loss of one H atom from adsorbed CHNH2 to the Al/Ru-terminated RuAl(110) surface, leaving CNH2* and H* by harmonic transition-state theory on rev-vdW-DF2 (remark: this method missed its lab check on barriers) → log10 of the forward rate constant in s⁻¹ at 200 °C 10.3, log10 of the forward rate constant in s⁻¹ at 300 °C 10.8, log10 of the forward rate constant in s⁻¹ at 400 °C 11.2, lg(k_rev/s⁻¹) at 300 °C, site-normalised, unit coverages 2.3
elementary step MoO2I2* → MoOI2* + O* on NH-covered Mo(321) with 12.6 preadsorbed NH per nm², cell cross-section 1.11 nm^2 by harmonic transition-state theory on optB88-vdW//rev-vdW-DF2 (remark: the same calculation in rev-vdW-DF2 missed its lab check on clean surfaces' barriers; it may split as it lands; the barrier may be too high, as the path starts above the reactants' lowest state; the layer rearranges into a higher form than its reference, and a lower one may exist; may be too fast, as any rise to the separated fragments isn't counted) → log10 of the forward rate constant in s⁻¹ at 200 °C 0.3, log10 of the forward rate constant in s⁻¹ at 300 °C 2.4, log10 of the forward rate constant in s⁻¹ at 400 °C 3.8
reaction SiH3CH3* → CH3* + SiH3* on Ru/Si-terminated CsCl-type RuSi(110) precovered with 3.1 PF3 per nm², cell cross-section 0.97 nm^2 by harmonic transition-state theory on RPBE//rev-vdW-DF2 (remark: it may split as it lands; the surface itself rearranges) → log10 of the forward rate constant in s⁻¹ at 200 °C -2.7, log10 of the forward rate constant in s⁻¹ at 300 °C 0.0, log10 of the forward rate constant in s⁻¹ at 400 °C 1.9
dissociation of Al(N(CH3)2)F2* into Al(N(CH3)2)F* and F* on Al-terminated Ni2Al3(10-11) by harmonic transition-state theory on RPBE//rev-vdW-DF2 → log10 of the forward rate constant in s⁻¹ at 200 °C 7.9, log10 of the forward rate constant in s⁻¹ at 300 °C 8.8, log10 of the forward rate constant in s⁻¹ at 400 °C 9.5, lg(k_rev/s⁻¹) at 300 °C, site-normalised, unit coverages 10.6, log10 of the reactive sticking coefficient at 300 °C 0.0
the reaction NH3* → NH2* + H* on Rh(111) precovered with 2.5 Me-amd per nm², 1.57 nm² cell, Me-amd: N,N'-dimethylacetamidinate by harmonic transition-state theory on rev-vdW-DF2 (remark: this method missed its lab check on clean surfaces' barriers) → log10 of the forward rate constant in s⁻¹ at 200 °C 2.9, log10 of the forward rate constant in s⁻¹ at 300 °C 4.7, log10 of the forward rate constant in s⁻¹ at 400 °C 6.1, lg(k_rev/s⁻¹) at 300 °C, site-normalised, unit coverages 3.6, log10 of the reactive sticking probability at 300 °C, assuming no blocking by the layer -4.7
cyclo[C(CO)CHCHCHCH]* → cyclo[C(CO)CCHCHCH]* + H* on Pt(111) by harmonic transition-state theory on optB88-vdW//rev-vdW-DF2 (remark: the same calculation in rev-vdW-DF2 missed its lab check on barriers) → log10 of the forward rate constant in s⁻¹ at 200 °C 0.7, log10 of the forward rate constant in s⁻¹ at 300 °C 3.1, log10 of the forward rate constant in s⁻¹ at 400 °C 4.7, lg(k_rev/s⁻¹) at 300 °C, site-normalised, unit coverages 6.8, log10 of the reactive sticking coefficient at 300 °C 0.0
RuOF4(ads) → RuOF3(ads) + F(ads) on Ru(0001) at an O precoverage of 9.8 nm⁻², cell cross-section 1.02 nm^2 by harmonic transition-state theory on optB88-vdW//rev-vdW-DF2 (remark: the same calculation in rev-vdW-DF2 missed its lab check on clean surfaces' barriers; the layer rearranges into a higher form than its reference, and a lower one may exist; the barrier may be too high, as the path starts above the reactants' lowest state; the path may rise further; only an estimate, as no saddle converged; may be too fast, as any rise to the separated fragments isn't counted) → log10 of the forward rate constant in s⁻¹ at 200 °C 5.8, log10 of the forward rate constant in s⁻¹ at 300 °C 7.0, log10 of the forward rate constant in s⁻¹ at 400 °C 7.9
reaction Hf(NH3)CpCl* → Hf(HCl)(NH2)(Cp)* on Hf/N-terminated HfN(100) by harmonic transition-state theory on RPBE//rev-vdW-DF2 (remark: only an estimate, as no saddle converged; a reactant or product has no intact minimum) → log10 of the forward rate constant in s⁻¹ at 200 °C -3.7, log10 of the forward rate constant in s⁻¹ at 300 °C -0.5, log10 of the forward rate constant in s⁻¹ at 400 °C 1.8
elementary step ZrF4(ads) + SiCl3(ads) → ZrF3(ads) + SiCl3F(ads) on Si-terminated ZrSi2(021) (c < a < b axis setting) by harmonic transition-state theory on optB88-vdW//rev-vdW-DF2 (remark: the same calculation in rev-vdW-DF2 missed its lab check on barriers; further bonds break past the saddle) → log10(kf/s⁻¹) at 200 °C, per site at unit coverages 1.2, log10(kf/s⁻¹) at 300 °C, per site at unit coverages 3.3, log10(kf/s⁻¹) at 400 °C, per site at unit coverages 4.8, lg(k_rev/s⁻¹) at 300 °C, site-normalised, unit coverages 10.1
SiH2Cl2* → SiH2Cl* + Cl* step on Si-terminated TaSi2(10-12) at a CH3O precoverage of 7.9 nm⁻², cell cross-section 1.53 nm^2 by harmonic transition-state theory on r²SCAN+rVV10//rev-vdW-DF2 (remark: the same calculation in rev-vdW-DF2 missed its lab check on clean surfaces' barriers; the surface itself rearranges; the layer rearranges into a lower form than its reference; an adsorbed state may be short-lived; it may split as it lands; the layer has a lower arrangement that the search missed; the saddle has no imaginary mode on a rigid slab; counts from the reactant's rearranged layer; the top may be too high, as its layer is in a higher form than the reactant's; the search may have missed a lower arrangement of the layer; may include a further rebuilding of the surface; a lower path, on which other bonds change too, may exist; the barrier may be too low, as DFT didn't follow the whole path) → log10 of the forward rate constant in s⁻¹ at 200 °C 1.1, log10 of the forward rate constant in s⁻¹ at 300 °C 2.7, log10 of the forward rate constant in s⁻¹ at 400 °C 3.8
NH* dissociation to H* and N* on the Ir(100) surface by harmonic transition-state theory on rev-vdW-DF2 (remark: this method missed its lab check on barriers) → log10 of the forward rate constant in s⁻¹ at 200 °C 2.8, log10 of the forward rate constant in s⁻¹ at 300 °C 4.6, log10 of the forward rate constant in s⁻¹ at 400 °C 5.9, lg(k_rev/s⁻¹) at 300 °C, site-normalised, unit coverages 5.4
the reaction CH3CH(CH3)NC(CH2)NC(CH3)CH3* → CH3CH(CH3)NC(CH2)NC(CH2)CH3* + H* on Al/Cu-terminated η2-CuAl(001) (axes b < c < a) by harmonic transition-state theory on optB88-vdW//rev-vdW-DF2 (remark: the same calculation in rev-vdW-DF2 missed its lab check on barriers; the barrier may be far too high, as the path may not begin at the reactant's lowest pose) → log10 of the forward rate constant in s⁻¹ at 200 °C 5.9, log10 of the forward rate constant in s⁻¹ at 300 °C 7.2, log10 of the forward rate constant in s⁻¹ at 400 °C 8.1, lg(k_rev/s⁻¹) at 300 °C, site-normalised, unit coverages 2.4